Computed values

We ran HSE06 on r2SCAN geometries on an O atom (neighbours Ga at 1.88 Å (which has 4 O), Zn at 1.95 Å (3 O), Zn at 2.23 Å (4 O), In at 2.23 Å (6 O); 2.42 Å from the defect) at an O vacancy (charge +1; the missing O was bonded to 2 In and 2 Zn; nearest metals Zn at 1.8 Å, Zn at 1.9 Å, In at 2.2 Å, In at 2.6 Å and Ga at 3.3 Å) in amorphous indium gallium zinc oxide with an atomic ratio of In:Ga:Zn = 2:1:2 (remark: a learned potential made the glass; it may ionize in a larger cell; this form is never the stable one in HSE06) and found that its s contribution to the local spin moment in the PAW sphere is 0.006 electrons and its spin-up minus spin-down p occupancy of the atom's PAW sphere is 0.038 electrons. We ran rev-vdW-DF2 on an ordered monolayer of the carboxylic acid C19H38O2 (R-COOH → RCOO* + H*, R = octadecyl, H* on a surface anion) on bare (001)-oriented monoclinic HfO<sub>2</sub> surface (3.79 molecules per nm², 1 per cell) (remark: this kind of calculation missed its lab check; includes a rearrangement of the surface) and found that its height of the monolayer's topmost atom above that of the uncoated surface, excluding hydrogen atoms is 16.4 Å. We ran r2SCAN on an In atom (bonded to 5 O and 1 H; to 5 O without the defect; 2.06 Å from the defect) at interstitial H (charge -1; as H on metal; nearest metals In at 1.8 Å, In at 2.1 Å, Zn at 2.9 Å, In at 3.4 Å and In at 3.5 Å) in low-density amorphous structure of InGaZnO<sub>4</sub> at 5.53 grams per cubic centimetre (remark: not checked against measurements; a learned potential made the glass; usually not the lowest form at this charge; without the cell's charged background, about 0.2 eV higher per unit of positive charge; with the core hole its sign may differ) and found that its initial-state In 1s binding energy relative to the average for indium in the defect-free film is -0.42 eV and its In 1s binding energy shift without final-state effects, relative to the same atom in the absence of the defect is -0.18 eV. When methoxo(methyl)bis(methylcyclopentadienyl)hafnium adsorbed on a full inhibitor layer of ethanol (bound by EtOH → C2H5O* + ½ H2; 5.7 per nm²) on bare ruthenium(0001) (1.57 nm² cell) is calculated with r2SCAN+rVV10, the minimum O(molecule)–H(inhibitor) distance is 2.46 Å, the vertical position of the precursor's Hf atom relative to the topmost non-hydrogen atom of the unperturbed layer, positive above is 3.3 Å and the Bader net charge of the adsorbate is 0.00 e.